Simulation summary

CaCuGa2Pt (I-4m2), neutral V_Cu center, 25-site supercell, all Δμ = 0 relative to the elemental phases
functional: PET-OMAD-S (machine-learned potential)
formation energy: 0.02 eV

Be12Nb (I4/mmm), neutral V_Be center (12-fold site), 52-atom simulation cell, Nb-rich chemical potentials
functional: DFT (PBEsol)
formation energy: 1.54 eV